First-principles data

With optB86b-vdW, we obtain for ZrSn2S2Se4 (P3m1, no. 156) a calculated smallest direct gap of 0.823 eV.

With DFT (r2SCAN), we obtain for K2Na2OSe (P4mm, no. 99) a calculated smallest direct gap of 2.422 eV.

With HSE06+D3(BJ), we obtain for beta-GaS (P63/mmc) a calculated smallest direct gap of 2.765 eV. When it is measured, the smallest direct gap is 3.05 eV (hexagonal).

With hybrid DFT (HSE06), we obtain for AlGaZnO4 (R3m, no. 160) a calculated smallest direct gap of 3.779 eV.

With PBE0, we obtain for BiSbTe3 (P21/m) a calculated smallest direct gap of 1.564 eV.

With GW (G₀W₀@r²SCAN), we obtain for Ga2AlP2Sb (I-4m2, no. 119) a calculated smallest direct gap of 1.428 eV.

Calculations on CaLaAgSe3 (P2_1/m, no. 11) with HISS+SOC yield a calculated smallest direct gap of 2.203 eV.

With hybrid DFT (HSE06), we obtain for LiThNSe (R-3m, no. 166) a calculated smallest direct gap of 2.906 eV.

With DD-r²SCANH, we obtain for magnesite (MgCO3) (R-3c) (at 10 GPa) a calculated smallest direct gap of 9.846 eV.

Calculations on In4GaP3As2 (R3m, no. 160) (-1.5% [11-20] uniaxial strain) with hybrid DFT (HSE06) yield a calculated smallest direct gap of 0.662 eV.

With DD-r²SCANH, we obtain for KRhS2 (P-3m1) a calculated smallest direct gap of 2.253 eV.

With HSE12s, we obtain for La2CaTiO6 (R-3, no. 148) (fixed La2PbTiO6 cell) a calculated smallest direct gap of 5.104 eV.